Computed values

formula, space group, method, calculated band gap [eV]
Na2BeF4, R3, r2SCAN+rVV10, 6.5